Calculated properties

r2SCAN ΔSCF on r2SCAN+rVV10 geometries gives a surface Al atom (bonded to 9 Al, and to Cl of the adsorbate; 0.1 Å above the adsorbate-free surface's top heavy atom) beside reacted Si2Cl6 (split into Cl5Si2 (on Al) and Cl (on Al)) on bare Al(111) (coverage 0.91 per nm²) (remark: its lab check passed, but had no case like this; other products may be lower) an Al 2p3/2 BE (vs. E_F, one-point calibration to experiment) of 72.96 eV, a ΔBE(Al 2p3/2) vs. the substrate peak of 0.31 eV, an initial-state term of ΔE_B(Al 2p3/2) relative to the substrate line of 0.38 eV and a screening component of the substrate-referenced aluminum 2p3/2 binding-energy shift of -0.07 eV. optB86b-vdW on r2SCAN geometries gives dissolved Cd in WC [P-6m2] (rich limits set by the pure elements or spontaneous vacancies, ignoring other compounds) (remark: the same calculation in r2SCAN missed its lab check) a W-rich equilibrium activation enthalpy of diffusion via V_W, with its most stable site as the zero of energy of 9.71 eV and an equilibrium activation energy Q for diffusion via W vacancies in the C-rich limit, measured from its lowest-energy site of 9.22 eV. optB88-vdW//rev-vdW-DF2 predicts that the reaction Ti(N(CH3)2)2Cl2* + SiCl3* → Ti(N(CH3)2)2Cl* + SiCl4* on Si/Ti-terminated Ti5Si3(0001) (remark: the same calculation in rev-vdW-DF2 missed its lab check; the program warned about an electronic state; the barrier may be far too high, as the path may not begin at the reactant's lowest pose; further bonds break past the saddle) has a barrier height from the separately adsorbed reactants of 1.79 eV. PBE0-D3(BJ)//ωB97X-D3(BJ) gives the gas-phase dissociation MnCp(CO)2(NH3) → MnCp(CO)(NH3) + CO (remark: not checked against measurements; the double hybrid and the other functionals disagree; a ground state's spin is unsure) a ΔE_diss(0 K) of 1.57 eV. HSE06 on r2SCAN geometries gives a Ga atom (neighbours O at 1.86, 1.90 and 1.91 Å; H at 1.56 Å; nearest metal Ga at 2.93 Å; 1.56 Å from the defect) at an O vacancy holding one H (charge -1; as H on metal; the missing O was bonded to 1 Ga and 3 Zn; nearest metals Ga at 1.8 Å, Zn at 2.6 Å, Zn at 2.6 Å, Zn at 2.7 Å and Ga at 2.8 Å) in amorphous gallium-zinc oxide (1:1 Ga:Zn) (remark: such values missed their lab check; a learned potential made the glass; metals trap two of the electrons; includes a lasting rearrangement of the glass; the sign means little, as η is near 1) a nuclear quadrupole coupling constant C_Q of ⁷¹Ga of 18.6 MHz and an EFG asymmetry parameter η of 0.94. HSE06 predicts that Mo_{i} in α-Al2O3 [R-3c] (charge +1, spin 1/2, about Ci symmetry, nucleus: Al with 6 O at 1.83 to 2.00 Å, 2.85 Å from the atom with the most spin, mean of 2 alike) has a site spin magnetisation (Voronoi-cell integration) of 0.004 electrons, an integrated p spin density inside the atomic PAW sphere of -0.001 electrons and an integrated d spin density inside the atomic PAW sphere of 0.001 electrons. PBEsol ΔSCF on r2SCAN+rVV10 geometries gives a C atom (in C4H12N2Si; bonded to 3 H and N; one of 4 alike) of the adsorbed product of the step N-SiH(NMe2)2* + H → N-Si(NMe2)2* + H2 (earlier: SiH(NMe2)3 binds at N-H and loses NMe2 as HNMe2) on β-Si3N4(0001) surface with 6.0 NH2 and 6.0 NH groups per nm² (coverage 0.67 per nm²) (remark: its lab check passed, but had no case like this; the product may have lower forms) a C 1s BE (vs. E_vac of the adsorbate-free surface, one-point calibration to experiment) of 289.92 eV. r2SCAN+rVV10 gives a substrate-free film of 10 cation layers cut parallel to (0001) from a wurtzite-type ZnO crystal (P63mc) (2×2 cell, with 2 × (OH⁻ added on the positive face and H⁺ added on the negative face) per 36 Å² cell) (remark: not checked against measurements) an effective coordination number (ECoN) of cation layer 7 from the positive polar face of 4.0, an effective coordination number (ECoN) of cation layer 8 from the positive polar face of 4.0, an effective coordination number (ECoN) of cation layer 9 from the positive polar face of 4.0 and an effective coordination number (ECoN) of cation layer 10 from the positive polar face of 3.8. LDA on r2SCAN+rVV10 geometries predicts that a free-standing ZrO2 slab (parent phase: antipolar orthorhombic Pbca, orientation: (001), cation layers: 6) (indexed on a 10.1 × 5.3 × 5.1 Å cell, bare, doped with 1 Ti for Zr per 53 Å² cell, dopants in the second cation layer) (remark: not checked against measurements; includes a lasting rearrangement of the host) has a solution energy with chemical potentials set by rutile TiO2 and m-ZrO2 of 0.356 eV per Ti and a vacuum-level offset of the doped film minus that of the undoped film (dopant-side face relative to the opposite face) of 0.66 eV. r2SCAN gives the (N_{P}–H_{i}) defect complex in InP (charge 0, C3v symmetry, local vibrational mode: the highest of 4, mainly a stretch of N-H) a 1D anharmonic fundamental frequency along this mode of 2769 cm⁻¹, a ν_anh(0→2) of 5205 cm⁻¹, an anharmonic fundamental wavenumber with deuterium substituted for hydrogen of 2083 cm⁻¹, an anharmonic isotopic frequency ratio ν_H/ν_D of 1.330 and a relative frequency shift due to anharmonicity Δν_anh/ν_harm of -9.3 %. CCSD(T) with measured sublimation enthalpies and rev-vdW-DF2's formation energy of the solid gives MoI4(g) + 4 SiH3Cl(g) → MoSi2(s) + 2 SiCl2(g) + 6 H2(g) + 2 I2(g) a ΔH_r at 298 K of 1.42 eV. DD-r2SCAN gives Ag on C's site in C [Fd-3m] (net spin 3 μB at charge 0 and 2 μB at charge -1) (remark: the spin is unsure) a trap level E_t − E_v (0/−1) of 3.56 eV and a trap depth E_c − E_t (0/−1) of 2.03 eV.